Computed values

* Ni2H (P-3m1): rev-vdW-DF2 (remark: not checked against measurements) ΔGf(200 °C) from Ni(s) and H2(g, 1 bar), harmonic approximation 0.090 eV per atom, ΔGf(300 °C) from Ni(s) and H2(g, 1 bar), harmonic approximation 0.109 eV per atom, ΔGf(400 °C) from Ni(s) and H2(g, 1 bar), harmonic approximation 0.129 eV per atom
* gaseous IrBr(CO), name: bromo(carbonyl)iridium: ωB97M-V//ωB97X-D3(BJ) cation energy change on optimisation from the neutral molecule's geometry -0.66 eV, E(anion, optimized) − E(anion, neutral geometry) -0.13 eV
* amorphous InGaZnO4 (cooled at 3 K/ps), O atom (bonded to 1 In and 2 Ga; to 2 In and 2 Ga without the defect; 1.81 Å from the defect) at interstitial H (charge +1; as a hydroxyl; nearest metals Ga at 2.5 Å, Ga at 2.5 Å, In at 2.7 Å, In at 2.7 Å and In at 3.0 Å): LAK on r2SCAN geometries (remark: such values missed their lab check; a learned potential made the glass) ¹⁷O quadrupolar coupling constant C_Q 3.34 MHz
* aqueous conversion of [Cr(HPO4)(H2O)5]⁺ (octahedral, quartet, ligand bound by 1 phosphoryl O, protonated at phosphoryl O) to [Cr(HPO4)(H2O)4]⁺ (octahedral, quartet, ligand bound by 2 phosphoryl O, protonated at phosphoryl O), balanced by liquid water; ligand, in any protonation state: phosphate: PBE0-D3(BJ)/SMD//B3LYP-D4 with no outer waters (remark: not checked against measurements) standard Gibbs free energy change at 25 °C 9.6 kJ/mol
* otherwise H-covered Ge(001)-2×1, reaction Cl* + H* → HCl(g) (recombinative desorption) with one atom from each of two neighbouring top atoms that aren't dimerised (GeH-Cl and SnH-H), 2.56 nm² cell: HSE06-D3(BJ)//r2SCAN+rVV10 with a ωB97M-V cluster correction (remark: not checked against measurements) energy change of reaction, final state = separated products 0.34 eV, E_rxn, adsorbed final state, no desorption 0.18 eV, desorption energy of the gaseous product 0.16 eV
* (-111)-oriented monoclinic HfO2 after surface hydroxylation (2.3 × 10¹⁴ terminal and 2.3 × 10¹⁴ bridging OH groups/cm²), surface O atom (bonded to 3 Hf, and to Zr of the adsorbate; 1.1 Å below the adsorbate-free surface's top heavy atom) beside intact adsorbed Zr(NMe2)4, coverage 0.76 per nm²: r2SCAN+rVV10 (remark: at best metastable, as a reacted form is lower) O-Hf bond length (min) 2.19 Å, d_max(O–Hf) 2.29 Å, surface–adsorbate O–Zr bond length 2.27 Å
* bare CoSi2(111), ending in a Si-Co-Si trilayer, C atom (in C2F3O; bonded to 3 F and C) of reacted CF3COOH (split into OH (on Co and Si) and C2F3O (on Co and Si)), coverage 0.91 per nm²: PBEsol ΔSCF on r2SCAN+rVV10 geometries (remark: its lab check passed, but had no case like this; other products may be lower) C 1s core-level binding energy (CLBE, Fermi-level reference, aligned to one measured peak) 291.10 eV
* Ru(0001) (clean surface), reaction Ru(chd)(CO)3 → Ru(chd)(CO)2* + CO* (Ru(chd)(CO)3 = tricarbonyl(1,3-cyclohexadiene)ruthenium) at a full inhibitor layer of 3-hexyne (bound by hexyne → C6H9* + ½ H2; 3.2 per nm²), 1.57 nm² cell: r2SCAN+rVV10 (remark: not checked against measurements; a higher saddle may lie on the way; from a constrained structure, not a true saddle) ΔE‡ relative to the separated reactants 0.97 eV, activation energy from the adsorbed state 1.50 eV, transition-state destabilization by the inhibitor (positive if raised), inhibited minus uninhibited surface at their respective best sites 5.03 eV
* CH2 on a β-Si3N4(0001) substrate with NH2 and NH areal densities of 6.0 and 6.0 nm⁻², respectively, coverage 0.67 per nm², reacted: CH3 (with H from the surface, on N): HSE06-D3//r2SCAN+rVV10 (remark: not checked against measurements; other products may be lower) energy change on reactive adsorption of the gas-phase molecule (negative if exothermic) -4.15 eV
* negative-ion formation pathway Sb(OH) + e⁻ → OH⁻ + Sb in the gas phase: CCSD(T)//ωB97X-D3(BJ) (remark: not checked against measurements) thermodynamic threshold (T = 0 K) 1.19 eV
* Si(100)-(2×1), with one H on each dimer atom, reaction TiBr4 → TiBr3* + Br* (opening one of the surface's Si-Si bonds), 1.18 nm² cell: HSE06-D3(BJ)//r2SCAN+rVV10 (remark: not checked against measurements) adsorbed-product state energy with respect to the isolated reactants -0.02 eV
* Si3H8* → SiH3SiH2SiH2* + H* on Si-terminated tetragonal MoSi2(112) with 16.9 preadsorbed Si atoms/nm², 1.24 nm² cell: rev-vdW-DF2 (remark: this method missed its lab check on clean surfaces' barriers; the surface itself rearranges; the layer rearranges into a lower form than its reference; the layer has a lower arrangement that the search missed; counts from the reactant's rearranged layer) activation barrier relative to the adsorbed reactant 0.50 eV, activation barrier for the back reaction starting from separately adsorbed products 1.79 eV
* the gas-phase reaction SiH3(OSiH3) → SiH2(OSiH3) + H: a collision-limit estimate on r2SCAN-D4//PBE0-D3(BJ) (remark: not checked against measurements) upper-bound log10 k(p→∞) at 200 °C, with k in s⁻¹ -23.4, upper-bound log10 k(p→∞) at 300 °C, with k in s⁻¹ -16.3, upper-bound log10 k(p→∞) at 400 °C, with k in s⁻¹ -11.2
* a free-standing (101) film of 8 cation layers cut from polar orthorhombic (Pca21) Hf0.5Zr0.5O2, polar axis c, Hf and Zr in alternate planes, with 1 H2O taken up on each face per 37 Å² cell: LDA on r2SCAN+rVV10 geometries (remark: the same calculation in r2SCAN+rVV10 missed its lab check; includes the effect of the field from its faces' net charge; it may have no barrier to the lower form; only metastable) binding energy per adsorbed H2O relative to the pristine film (negative for favorable binding) -2.516 eV
* bare Rh(111) slab, C atom (bonded to F, and to 3 Rh of the surface) of intact adsorbed CF, coverage 1.01 per nm²: r2SCAN ΔSCF on r2SCAN+rVV10 geometries (remark: not checked against measurements) C 1s CLS relative to C coordinated to 4 H in an isolated CH4 molecule, with the pre-adsorption surface work function added -0.31 eV, C 1s binding-energy shift excluding final-state relaxation, with the pre-adsorption surface work function added (reference: C bonded to 4 H in gas-phase CH4) 4.66 eV, core-hole screening part of ΔEB(C 1s) relative to C coordinated by 4 H in CH4(g), with the adsorbate-free work function Φ added -4.97 eV
* Ir_Si in TiSi2(111) (C54 phase, Si termination, depth 4.4 Å), axes a < b < c: rev-vdW-DF2 (remark: this method missed its lab check on pure metals; the clean surface is partly reconstructed) substitution energy of Ir for Si relative to bulk Ir and bulk Si 0.59 eV